Simulation summary

We ran r2SCAN meta-GGA on CdO$_{10}$V$_4$ (Amm2) (+0.75% uniaxial strain parallel to [001]) and found that its magnetization M is 0.13 Bohr magnetons per atom.
We ran OFR2 on AgCu$_2$MnSe$_4$ (Ama2) and found that its magnetization M is 0.29 Bohr magnetons per atom.
We ran PBEsol+SOC on Gd4BiSbN4 (P4/mmm) and found that its magnetization M is 2.50 Bohr magnetons per atom.
We ran DFT (PBEsol) on TaMo3O8 (R-3) and found that its magnetization M is 0.55 Bohr magnetons per atom.